DFT results

Compound & System & Functional & Remark & Result \\
\hline
amorphous InGaZnO_x (In/Ga/Zn molar ratio 4/2/3) & O atom (bonded to 1 In, 1 Ga and 1 Zn; 2.73 Å from the defect) at an O vacancy holding two H (charge +2; as one H on metal and a hydroxyl; the missing O was bonded to 2 In and 2 Ga; nearest metals Ga at 1.8 Å, Ga at 2.2 Å, In at 2.4 Å, In at 2.5 Å and Zn at 3.5 Å) & LAK on r2SCAN geometries & such values missed their lab check; a learned potential made the glass & quadrupole coupling C_Q of ¹⁷O 5.03 MHz \\
amorphous InGaZnO_x (In/Ga/Zn molar ratio 5/1/6) & O atom (bonded to 3 In; to 4 In without the defect; 2.70 Å from the defect) at an O vacancy (charge +2; the missing O was bonded to 4 In; nearest metals In at 1.8 Å, In at 2.2 Å, In at 2.2 Å, In at 2.8 Å and In at 3.6 Å) & r2SCAN meta-GGA & such values missed their lab check; a learned potential made the glass; includes a lasting rearrangement of the glass & quadrupole coupling C_Q of ¹⁷O 4.66 MHz; field-gradient asymmetry η 0.46 \\
amorphous InGaZnO_x (In/Ga/Zn molar ratio 2/1/1) & O atom (bonded to 3 In and 1 Zn at 2.00 to 2.32 Å), undefected host, quenched structure no. 6 & r2SCAN meta-GGA & such values missed their lab check; a learned potential made the glass & quadrupole coupling C_Q of ¹⁷O -3.07 MHz; field-gradient asymmetry η 0.36 \\
In-Ga-O in the amorphous phase (In:Ga at. ratio 1:2) & O atom (bonded to 3 Ga; 2.49 Å from the defect) at an O vacancy holding one H (charge +1; as H on metal; the missing O was bonded to 4 Ga; nearest metals Ga at 1.8 Å, Ga at 2.0 Å, Ga at 2.2 Å, Ga at 2.2 Å and Ga at 3.3 Å) & r2SCAN meta-GGA & such values missed their lab check; a learned potential made the glass & quadrupole coupling C_Q of ¹⁷O 6.29 MHz; field-gradient asymmetry η 0.06 \\
In-Ga-O in the amorphous phase (In:Ga at. ratio 3:1) & O atom (bonded to 2 In and 2 Ga at 1.85 to 2.38 Å), undefected host, quenched structure no. 4 & LAK on r2SCAN geometries & such values missed their lab check; a learned potential made the glass & quadrupole coupling C_Q of ¹⁷O 2.91 MHz \\
amorphous InGaZnO$_{4}$ cooled from the melt at 3 K/ps & O atom (bonded to 1 In and 2 Ga; to 2 In and 2 Ga without the defect; 3.25 Å from the defect) at an O vacancy (charge +2; the missing O was bonded to 1 In, 1 Ga and 2 Zn; nearest metals Zn at 1.8 Å, Zn at 1.8 Å, Ga at 2.7 Å, In at 3.0 Å and Zn at 3.0 Å) & LAK on r2SCAN geometries & such values missed their lab check; a learned potential made the glass; includes a lasting rearrangement of the glass & quadrupole coupling C_Q of ¹⁷O -4.40 MHz \\
amorphous InGaZnO_x (In/Ga/Zn molar ratio 3/1/2) & O atom (bonded to 1 Ga and 3 Zn; 3.00 Å from the defect) at an O vacancy (charge +2; the missing O was bonded to 1 In, 1 Ga and 2 Zn; nearest metals Ga at 1.9 Å, In at 2.4 Å, Zn at 2.4 Å, Zn at 2.9 Å and Zn at 3.0 Å) & HSE06 on r2SCAN geometries & such values missed their lab check; a learned potential made the glass; includes a lasting rearrangement of the glass & quadrupole coupling C_Q of ¹⁷O 3.69 MHz \\
amorphous InGaZnO_x (In/Ga/Zn molar ratio 1/3/2) & O atom (bonded to 2 In and 2 Ga; 2.39 Å from the defect) at an O vacancy (charge 0; the missing O was bonded to 1 In, 1 Ga and 2 Zn; nearest metals Ga at 1.5 Å, Zn at 1.5 Å, Zn at 2.3 Å, In at 2.7 Å and Ga at 3.4 Å) & HSE06 on r2SCAN geometries & such values missed their lab check; a learned potential made the glass & quadrupole coupling C_Q of ¹⁷O 2.04 MHz \\